Computed values

ZB GaAs, antisite Ga on the As sublattice neighboring antisite Ga on the As sublattice (Ga_{As}–Ga_{As}), defect charge of -2 | r2SCAN (remark: such values missed their lab check, which had only other elements; one k-point can split like atoms by about 0.3 eV) | gallium 2p initial-state chemical shift in binding energy, referenced to the perfect lattice and averaged over the 2 atoms in the lower-valued of 2 distinct sets lying 1.8 Å from the centre of the defect -1.60 eV | initial-state ΔEB(Ga 2p) w.r.t. perfect crystal (one atom at r = 1.8 Å from defect center, higher-valued of 2 site types at this r) -0.71 eV | Ga 2p binding-energy shift from the defect-free crystal in the initial-state approximation (average of 4 atoms 3.1 Å from the defect center) -1.12 eV | Ga 2p binding-energy shift from the defect-free crystal in the initial-state approximation (average of 2 atoms 4.0 Å from the defect center) -0.54 eV
monoclinic Ga2O3, Ga-site Pt (Pt_{Ga}), charge state +1, at the Ga site coordinated by 6 O at 1.94–2.07 Å | r2SCAN (remark: such values missed their lab check, which had only other elements) | gallium 2p initial-state chemical shift in binding energy, referenced to the perfect lattice and averaged over the 2 atoms in the lower-valued of 2 distinct sets lying 3.1 Å from the centre of the defect 0.40 eV | gallium 2p initial-state chemical shift in binding energy, referenced to the perfect lattice and averaged over the 2 atoms in the higher-valued of 2 distinct sets lying 3.1 Å from the centre of the defect 0.46 eV | ΔEB(Ga 2p) w.r.t. perfect bulk (initial-state approx., 1 atom, 3.3 Å from defect center) 0.40 eV | gallium 2p initial-state chemical shift in binding energy, referenced to the perfect lattice and averaged over the 2 atoms in the lower-valued of 2 distinct sets lying 3.4 Å from the centre of the defect 0.35 eV | initial-state ΔEB(Ga 2p) w.r.t. perfect crystal (one atom at r = 3.4 Å from defect center, higher-valued of 2 site types at this r) 0.43 eV